Simulation summary

With PET-OMAD-S (machine-learned potential), we obtain for tetragonal Hf3ZrO8 (#121) ((001)-plane biaxial strain: -2%) a mean atomic volume of 11 Å³ per atom.
Calculations on hematophanite (Pb4Fe3O8Cl) (at a pressure of 6 GPa) with mBEEF yield a magnetic moment of 0.9 μ_B/atom.